First-principles data

Rb2Np2PuSe6 (space group C2/m, monoclinic) by r²SCAN+rVV10 → nearest-neighbour Pu–Se distance 2.88 angstrom, nearest-neighbour Np–Se distance 2.90 angstrom, nearest-neighbour Rb–Se distance 3.45 angstrom
K3Nb8O21 (space group P6_3/mcm, hexagonal) by DFT (r2SCAN) → ΔHf -2.8 eV atom⁻¹
RbMgPO4 (space group Pnma, orthorhombic) by DFT (r2SCAN) → m*_DOS (electrons) 0.51 mₑ, effective density of states in the conduction band at 300 K 9.2e+18 cm⁻³, spacing of the two lowest CBs 1.53 eV, valence-band hole effective mass 2.9 mₑ, density-of-states mass md* for holes 5.8 mₑ, valence-band effective DOS at 300 K 3.5e+20 cm⁻³
DyAg5F8 (space group I-4) by DFT (r2SCAN) → energy separation ΔE to the next valence band 0.31 eV